Simulation summary

AuFrGa (Cmce) | r2SCAN | density of states at the Fermi level 0.033 per eV per atom
BiS$_{3}$Y (P2$_{1}$/m) | r²SCAN+rVV10 | number of electrons in occupied 4d states per Y atom 1.7 | number of electrons in occupied 6s states per Bi atom 1.9 | mean energy of the filled bismuth 6s states measured from the valence band edge -10.00 eV | number of electrons in occupied 6p states per Bi atom 2.2 | number of electrons in occupied 3p states per S atom 4.7 | mean energy of the filled sulfur 3p states measured from the valence band edge -2.20 eV
Gd3Cu4Sn4 (Immm) | r2SCAN | density of states at the Fermi level 0.21 per eV per atom
C$_{6}$H$_{11}$O$_{5}$N (P1) | r²SCAN+rVV10 | electron DOS mass m$_{de}$ 5.9 m0 | electron effective density of states (Nc) at room temperature 3.6e+20 cm⁻³ | energy separation between the two lowest conduction bands 0.97 eV | effective mass of holes 7.3 m0 | m$_{dh}$* 9.0 m0 | valence-band effective DOS at room temperature 6.8e+20 cm⁻³
MgSiSr (Pnma) | r²SCAN shifted to the HSE06 gap | n$_{a}$(589 nm) 4.26 | b-axis refractive index at 589 nm 4.29 | n (E ∥ c, λ = 589 nm) 4.65
FeKNp$_{2}$S$_{4}$ (Cmcm) | r2SCAN | net magnetic moment μ 0.0 μ_B/atom
AgGeSi$_{2}$Sr$_{2}$ (Fmmm) | r2SCAN | worst-axis resistivity scaling figure of merit ρ$_{0}$ × λ 152 ×10⁻¹⁶ Ω m²
Rb3OsO5 (Cmcm) | r2SCAN | electron DOS mass m$_{de}$ 2.7 m0 | electron effective density of states (Nc) at room temperature 1.1e+20 cm⁻³ | energy distance to the next-lowest conduction band with the same spin orientation 0.14 eV | effective mass of holes 27 m0 | m$_{dh}$* 15 m0 | valence-band effective DOS at room temperature 1.5e+21 cm⁻³
CoLa$_{2}$Ni$_{3}$Si$_{4}$ (P-4m2) | r2SCAN | average Bader charge of La 1.53 e | average Bader charge of Co -0.38 e | average Bader charge of Ni -0.52 e | average Bader charge of Si -0.28 e
AuGe$_{4}$Ni$_{3}$Y$_{2}$ (P-4m2) | r2SCAN | reflectance at 450 nm 45 % | reflectance at 550 nm 44 % | reflectance at 633 nm 50 % | reflectance at 650 nm 52 %
Ga$_{4}$InLa$_{2}$Zn$_{3}$ (P-4m2) | r2SCAN | imaginary part of the interband dielectric function at 0.5 eV 43 | imaginary part of the interband dielectric function at 0.75 eV 41 | imaginary part of the interband dielectric function at 1 eV 36 | imaginary part of the interband dielectric function at 1.25 eV 32 | imaginary part of the interband dielectric function at 1.5 eV 27 | imaginary part of the interband dielectric function at 2 eV 28
Hf3NbC4 (Cmmm) | r2SCAN | average Bader charge of Hf 2.05 e | average Bader charge of Nb 1.91 e | average Bader charge of C -2.02 e
CrLiO$_{7}$P$_{2}$ (P2$_{1}$) | r²SCAN+U | Curie-Weiss temperature θ$_{CW}$ 5.2 K
CaAgO2 (Pmma) | r2SCAN | imaginary part of the interband dielectric function at 0.5 eV 1.7 | imaginary part of the interband dielectric function at 0.75 eV 0.44 | imaginary part of the interband dielectric function at 1 eV 0.08 | imaginary part of the interband dielectric function at 1.25 eV 0.02 | imaginary part of the interband dielectric function at 1.5 eV 1.5 | imaginary part of the interband dielectric function at 2 eV 9.4
CuDyO$_{8}$W$_{2}$ (P-1) | HSE06 (remark: 4f levels left out) | calculated E$_{g}$ 2.4 eV
C$_{12}$H$_{15}$Cl$_{3}$NO$_{5}$P (P2$_{1}$) | r²SCAN+rVV10 | conduction-band effective mass 19.00 m0
EuO$_{3}$Se (Pnma) | r²SCAN shifted to the HSE06 gap | n$_{a}$(589 nm) 1.96 | b-axis refractive index at 589 nm 2.63 | n (E ∥ c, λ = 589 nm) 2.32
RhPoCl (C2/m) | r²SCAN+rVV10 | V/N 24 Å^3/atom
Y5ZrIr6 (Cmmm) | r2SCAN | mean Y Bader volume 13.6 Å³ | mean Zr Bader volume 12.9 Å³ | mean Ir Bader volume 25.7 Å³
MoO2ICl (Cc) | HSE06 | calculated E$_{g}$ 1.2 eV
Ag2CuNpO6 (C2/m) | HSE06 | calculated lowest direct bandgap 1.06 eV | calculated E$_{g}$ (with SOC) 0.67 eV | calculated smallest direct gap including spin–orbit coupling (SOC) 1.05 eV
KO$_{5}$VZr (C2/c) | r2SCAN | conduction-band effective mass 1.30 m0
Ti2ZnSb3 (P-4m2) | r2SCAN | second-order elastic constant C$_{11}$ 167 GPa | second-order elastic constant C$_{12}$ 64.4 GPa | second-order elastic constant C$_{13}$ 51.2 GPa | second-order elastic constant C$_{33}$ 174 GPa | second-order elastic constant C$_{44}$ 51.3 GPa | second-order elastic constant C$_{66}$ 89.3 GPa
ZnCoTe3O8 (C2) | r²SCAN+U | second-order elastic constant C$_{11}$ 74.7 GPa | second-order elastic constant C$_{12}$ 37.8 GPa | second-order elastic constant C$_{13}$ 35.3 GPa | second-order elastic constant C$_{22}$ 111 GPa | second-order elastic constant C$_{23}$ 23.8 GPa | second-order elastic constant C$_{33}$ 88.5 GPa
Sr2CaSn8 (C2/m) | r2SCAN | electric field gradient (EFG) V$_{zz}$ at strontium nuclei -2.07 ×10²¹ V/m² | Sr quadrupolar asymmetry parameter η$_{Q}$ 0.20 | Sr NQCC (absolute value) 15.2 MHz | position of the highest-frequency peak in the strontium NQR spectrum 2.53 MHz | electric field gradient (EFG) V$_{zz}$ at calcium nuclei 1.25 ×10²¹ V/m² | Ca quadrupolar asymmetry parameter η$_{Q}$ 0.88
Al$_{2}$Ca (P6$_{3}$/mmc) | r2SCAN | worst-axis resistivity scaling figure of merit ρ$_{0}$ × λ 84.0 ×10⁻¹⁶ Ω m²
BaSrPd4Ge2 (P-6m2) | r2SCAN | second-order elastic constant C$_{11}$ 132 GPa | second-order elastic constant C$_{12}$ 73.9 GPa | second-order elastic constant C$_{13}$ 34.7 GPa | second-order elastic constant C$_{33}$ 91.5 GPa | second-order elastic constant C$_{44}$ 14.6 GPa
BPt$_{6}$Zn$_{2}$ (Fm-3m) | r2SCAN | reflectance at 450 nm 62 % | reflectance at 550 nm 67 % | reflectance at 633 nm 71 % | reflectance at 650 nm 70 %
La2CrAl3 (R-3m) | r2SCAN | number of electrons in occupied 5d states per La atom 2.4 | mean energy of the filled lanthanum 5d states measured from the Fermi level -2.13 eV | number of electrons in occupied 4f states per La atom 0.2 | mean energy of the filled lanthanum 4f states measured from the Fermi level -1.44 eV | number of electrons in occupied 3d states per Cr atom 4.8 | mean energy of the filled chromium 3d states measured from the Fermi level -2.24 eV
Ge$_{2}$IrRuY (I-4m2) | r2SCAN | nearest-neighbour bond length d(Ir–Ge) 2.43 Å | nearest-neighbour bond length d(Ru–Ge) 2.43 Å | nearest-neighbour bond length d(Y–Ge) 3.22 Å
KMo$_{3}$Se$_{3}$ (P6$_{3}$/m) | r2SCAN | Mo-4d N(E$_{F}$) per eV per Mo atom 0.019 | Se-4p N(E$_{F}$) per eV per Se atom 0.003
In$_{5}$NaPt (P4/mmm) | r2SCAN | worst-axis resistivity scaling figure of merit ρ$_{0}$ × λ 14.0 ×10⁻¹⁶ Ω m²